Simulation summary

According to revPBE, Cu2SSe in P3m1 (remark: doubtful: it includes the strain energy of another functional's geometry) has a ΔHf of -0.06 eV atom⁻¹. At the vdW-DF-C09 level, WTiO4 in I-4m2 shows a ΔHf of -2.67 eV atom⁻¹. At the PBE+D3(BJ) level, WMoS3Se in P3m1 shows a ΔHf of -0.88 eV atom⁻¹. At the revPBE level, FeCuOSe in P3m1 (remark: not the ground state; doubtful: it includes the strain energy of another functional's geometry) shows a ΔHf of -0.36 eV atom⁻¹.